cubic BaTaO3 (Pm-3m, no. 221), substitutional Nb on the Ta site, with 25% niobium
functional: PBEsol+SOC
average DOS within approximately ±0.4 eV of the Fermi level: 0.245 states/eV per atom

rhombohedral BiSbSe2Te (R3m, no. 160)
functional: PET-OMat-S+D3(BJ) (machine-learned potential)
V/N: 29.2 Å³/atom